DFT-HSE06 gives interstitial H near the interface of nitrided SiO2 on 4H-SiC(11-20) (5.5 Å into the amorphous SiO2 from interface 1, bonded to 1 O at charge +1, bonded to 1 Si at charge -1, Fermi level at the VBM of 4H-SiC, against H2 molecules) (remark: one site in one model; its depth differs with its charge; not checked against measurements) a formation energy (charge +1) of -0.31 eV and a formation energy (charge -1) of 3.57 eV.

PBE0-D3(BJ) on r2SCAN+rVV10 geometries predicts that the reaction Si-O + H2O → Si-OH + H-O of one molecule with one Si-O bond in amorphous SiO2 (densified) (one bond selected for low E_TS, r = 1.62 Å, CN(attacked Si) = 4 O, CN(leaving O) = 2 Si, θ(Si–O–Si) = 138°) (remark: the glass is a bond-switching model) has a computed gap of the cell at Γ (before the molecule comes) of 8.34 eV, a computed gap of the cell at Γ (with the molecule beside it, before it reacts) of 7.72 eV, a computed gap of the cell at Γ (at the transition state) of 8.07 eV and a computed gap of the cell at Γ (in the product) of 8.07 eV.

G₀W₀@r2SCAN + r2SCAN relaxation energies predicts that the Zn_i defect in GeSi3 (space group P-4m2, #115) (alloy with an ordered atomic arrangement) (remark: a charge may not be stable; a lower state may be missing; not converged with the cell's size; not checked against measurements) has a transition level above valence band (+2/+1) of 0.19 eV.

RPBE ΔSCF on r2SCAN+rVV10 geometries predicts that an N atom (in C2H6N; bonded to 2 C, and to 2 W of the surface) of the adsorbed product of the step SiMe3(NMe2) → SiMe3* + NMe2* on clean W(110) (surface coverage 0.88 nm⁻²) (remark: its lab check passed, but had no case like this; the product may have lower forms) has a core-level N 1s binding energy (from the Fermi level, calibrated to one measured line) of 398.68 eV.

DFT-PBEsol predicts that orthorhombic Pca2₁ HfO2 ((011) film, equibiaxial strain 0%, lowest known unconstrained path from this search for polarization switching in 32 f.u.) (remark: not checked against measurements) has a switching barrier of 52.3 meV per formula unit.

r2SCAN+rVV10//rev-vdW-DF2 predicts that decomposition of adsorbed CHCCHCCCHCO to adsorbed CHCCHCCCH and adsorbed CO on the Ru(10-11) surface (remark: not checked against measurements) has a reaction energy (each species adsorbed separately) of -0.30 eV.

DFT-r2SCAN gives SiGe (space group F-43m) doped with 3.7×10²⁰ cm⁻³ Sb occupying 1.56% of the Si sublattice (ordered alloy, neutral dopants in a periodic supercell, undoped r2SCAN lattice parameters, without SOC) (remark: the same calculation in HSE06 missed its lab check) a computed change in the band gap on doping (between the host-like band edges) of -0.011 eV.

DFT-r2SCAN predicts that the 24 In atoms in amorphous InGaZnO4 of low density (4.75 g/cm³) (defect-free, quenched sample 2) (remark: such values missed their lab check, which had only other elements; a learned potential made the glass) has a mean size of the quadrupole coupling C_Q of ¹¹⁵In (over all) of 213 MHz, a mean size of the quadrupole coupling C_Q of ¹¹⁵In (over the 4 bonded to 4 O) of 192 MHz, a mean size of the quadrupole coupling C_Q of ¹¹⁵In (over the 15 bonded to 5 O) of 203 MHz and a mean size of the quadrupole coupling C_Q of ¹¹⁵In (over the 5 bonded to 6 O) of 261 MHz.

HSE06 on r2SCAN geometries predicts that an O atom (bonded to 3 In and 1 Zn; 3.80 Å from the defect) at an O vacancy (charge +2; the missing O was bonded to 1 In, 1 Ga and 1 Zn; nearest metals Zn at 2.1 Å, Ga at 2.7 Å, In at 2.9 Å, Zn at 3.4 Å and Ga at 3.5 Å) in non-crystalline In–Ga–Zn oxide with [In]:[Ga]:[Zn] = 1:2:1 (remark: such values missed their lab check; a learned potential made the glass; includes a lasting rearrangement of the glass) has a quadrupole coupling C_Q of ¹⁷O of -3.07 MHz.

DFT-HSE06 predicts that chlorine ad-atom on a single freestanding sheet of 2H-phase MoS2 (remark: such sites, shapes and spins missed their lab check) has a height of the Cl atom above the sheet's outer atomic plane (charge 0) of 2.41 Å, a Bader charge of the Cl atom (charge 0) of -0.30 e, a net spin moment (charge -1) of 0.0 μB, a distance from the Cl atom to its nearest neighbour, S (charge -1) of 3.03 Å, a height of the Cl atom above the sheet's outer atomic plane (charge -1) of 2.44 Å and a Bader charge of the Cl atom (charge -1) of -0.70 e.

DFT-r2SCAN gives Na on Ga's site in wurtzite GaN (space group P63mc) (in its lowest form at each charge) (remark: not checked against measurements) a relaxation volume (charge 0) of 7.9 Å³, a slope of the formation energy with tensile biaxial strain in the (001) plane (charge 0) of -129 meV/% and a slope of the formation energy with tensile strain under uniaxial stress along [100] (charge 0) of -43 meV/%.

r2SCAN+rVV10 predicts that one HF molecule on free-standing monolayer h-BN with a triangular nine-atom hole (six B and three N) whose 9 rim atoms each carry one H (remark: a lower path may be missing) has a zero-point correction to the energy relative to the free gas (at the transition state for passing through) of 0.031 eV.